Within GGA-PBEsol, ScInN2 (space group I41/amd) is found to have an elastic stiffness coefficient c13 of 138.1 GPa, an elastic stiffness coefficient c33 of 326.2 GPa, an elastic stiffness coefficient c44 of 136.6 GPa, a Hill-averaged Poisson ratio of 0.254, a v_L (polycrystal) of 7.278 km/s and an isotropic aggregate V_S of 4.181 km/s.

ordered Mg0.5Cd0.5GeBi2 (space group I-4) was studied in HSE (remark: doubtful: it includes the strain energy of another functional's geometry), where its E_form equals 0.08 eV atom⁻¹.

Rb3AuCl2 (space group Immm) was studied in SG4, where its atomic volume equals 38.1 Å^3/atom.

Within r²SCAN, SnHgSeTe (space group P-6m2) (remark: doubtful: it includes the strain energy of another functional's geometry) is found to have an E_form of -0.11 eV atom⁻¹.

Cu2HgBrCl2I (space group P1) (+1.6% biaxial strain in the (001) plane, other dimensions held) was studied in HSE, where its average nearest-neighbor distance ⟨d_NN⟩ equals 2.449 angstrom, its shortest Cl–neighbor distance in the first coordination shell equals 2.332 angstrom and its longest Cl–X distance (X = first-shell neighbor) equals 2.358 angstrom.

Within DFT-LDA, HfZrTiS6 (space group Cm) (-1.2% uniaxial strain along [010]) is found to have a calculated direct gap E_g,dir of 0.359 eV.

Al2SnSe (space group I-42d) was studied in GGA-PBEsol, where its atomic volume equals 26.7 Å^3/atom.

Within GGA-PBEsol, ordered PbZnS0.5Se1.5 (space group R3m) (on the lattice of Hg2Zn2SSe3) is found to have a lowest zone-center optical phonon frequency (negative if imaginary) of -48.22 cm⁻¹.

Within r2SCAN+D3(BJ), Mo3PtS7Te (space group P3m1) is found to have an E_form of -0.62 eV atom⁻¹.

Within optB88-vdW, Ti2NbSb (space group P4/mmm) is found to have a lowest zone-center optical phonon frequency (negative if imaginary) of 128.5 cm⁻¹.

Within r2SCAN+D3(BJ), ordered Ba0.5Sr0.5O (space group P4/mmm) is found to have an atomic volume of 19.2 Å^3/atom.

Within rVV10, ordered MoS0.5SeTe0.5 (space group R3m) (+1.2% biaxial strain in the (0001) plane) is found to have an E_strain of 3.587 meV/atom and a mean in-plane stress σ_∥ (positive = tensile) of 2.174 GPa.